Simulation summary

Within SevenNet-l3i5 (machine-learned potential), rhombohedral potassium hexafluoroplatinate(V) [R-3m, No. 166] is found to have a shear modulus (Hill average) of 7.60 GPa, a Young's modulus (Hill average) of 19.94 GPa, an elastic constant C11 of 29.32 GPa, an elastic constant C12 of 15.64 GPa, an elastic constant C13 of 8.43 GPa and an elastic constant C33 of 34.73 GPa.

Within r2SCAN+rVV10, a two-dimensional crystal of rhombohedral Sn2SSe3 [R-3m, No. 166] (layer count 1) is found to have a theoretical smallest direct gap of 1.190 eV.

rhombohedral CaSb7Te6 [R3m, No. 160] (long dopant–dopant distance) was studied in DFT (LDA) (remark: doubtful: it includes the strain energy of another functional's geometry), where its interaction energy of the pair (negative for attraction) equals 1.912 eV.

tetragonal Mg8Bi [I4/mmm, No. 139] was studied in DFT-r2SCAN, where its energy of formation equals -0.03 eV/atom.

The (11-20) surface of rhombohedral Ba2NiGe [R3m, No. 160] (slab thickness = 4.3 Å) was studied in DFT-HSE06, where its theoretical band gap equals 0.00 eV.

Within DFT-HSE06, a neutral N vacancy (site 3 of 3) in trigonal Ti2CN [P3m1, No. 156] (48-atom host supercell) is found to have a density of states within about 0.4 eV of the Fermi level of 0.237 states/eV per atom.

Si substituting for Bi in tetragonal Mg2InBi [P4/mmm, No. 123] (substituted fraction x = 1/8) was studied in r2SCAN+SOC, where its density of states within about 0.4 eV of the Fermi level equals 0.350 states/eV per atom.

Within DFT-r2SCAN, Cd substituting for Ag (site 2 of 2) in orthorhombic Ag3NbSe2Te2 [Cmm2, No. 35] (substituted fraction x = 1/12) is found to have a net spin moment of the cell of 1 μB and a largest spin moment on one atom of 0.365 μB.

tetragonal Ca2MgAg4Al3 [P-4m2, No. 115] was studied in DFT (LDA) (remark: doubtful: it includes the strain energy of another functional's geometry), where its energy of formation equals -0.29 eV/atom.

Within DFT-PBEsol, neutral antisite Cd on the Na sublattice in orthorhombic Na2CdBr4 [Cmmm, No. 65] (28-atom cell, chemical potentials of the pure elements) is found to have a defect formation energy of 3.09 eV.

Within DFT-HSE06, the (10-10) surface of hexagonal Y3CoAl3Sn2 [P-62m, No. 189] (slab thickness = 18.6 Å) is found to have a theoretical band gap of 0.00 eV.

The (010) surface of ErSeO3Cl [Pnma] (6.9 Å film) was studied in DFT-PBEsol, where its electron affinity equals 6.34 eV.

A neutral La vacancy in monoclinic LaBiO3 [P21/c, No. 14] (40-atom cell, chemical potentials of the pure elements) was studied in DFT-PBEsol, where its defect formation energy equals 8.66 eV.

Within AM05, the (101) surface of tetragonal Ta2Ru3Al [P4/mmm, No. 123] (slab thickness = 11.8 Å) is found to have a work function of 3.27 eV.

Within DFT-HSE06, rhombohedral La6MoO12 [R-3, No. 148] is found to have an energy of formation of -3.27 eV/atom.

Au substituting for Zn in orthorhombic Cd3ZnO4 [Pmn21, No. 31] (substituted fraction x = 1/4) was studied in DFT-HSE06 (remark: doubtful: it includes the strain energy of another functional's geometry), where its substitution energy equals 4.86 eV.

trigonal In2AlP3 [P3m1, No. 156] was studied in DFT-r2SCAN, where its lattice constant a equals 4.072 Å and its lattice constant c equals 20.00 Å.

Within DFT-PBEsol, the (100) surface of SrSnS2 [Pmn21] (4.1 Å film) is found to have a mean distance to the nearest neighbour of 2.697 Å, a distance between the film's outermost nuclei of 2.029 Å and a shortest distance between two atoms of 2.657 Å.

Within DFT-HSE06, neutral antisite Sc on the Zn sublattice (site 2 of 3) in monoclinic Sc3Pd2Zn7 [C2/m, No. 12] (36-atom cell, chemical potentials of the pure elements) (remark: doubtful: it includes the strain energy of another functional's geometry) is found to have a defect formation energy of 0.46 eV.

The (11-20) surface of hexagonal K4MgCdSn2 [P-6m2, No. 187] (slab thickness = 5.2 Å) was studied in DFT-r2SCAN, where its ionization energy equals 2.47 eV.

Within DFT-r2SCAN, a neutral Ga vacancy (site 3 of 3) in Mg2PdGa8 [P4/mmm] (33-atom cell) is found to have a density of states within about 0.4 eV of the Fermi level of 0.334 states/eV per atom.

Within HISS+SOC, the (110) surface of cubic Ba2CaSeO6 [Fm-3m, No. 225] (slab thickness = 5.8 Å) is found to have a theoretical smallest direct gap of 3.792 eV.

Ti substituting for Ca in cubic CaMg2La [Fm-3m, No. 225] (substituted fraction x = 1/8) was studied in DFT-r2SCAN, where its density of states within about 0.4 eV of the Fermi level equals 0.834 states/eV per atom, its spin polarisation near the Fermi level equals 0.68 %, its net spin moment of the cell equals 2.115 μB and its largest spin moment on one atom equals 1.828 μB.

Within DFT-HSE06, tetragonal ScW [P4/nmm, No. 129] (remark: doubtful: it includes the strain energy of another functional's geometry) is found to have an energy of formation of 0.13 eV/atom.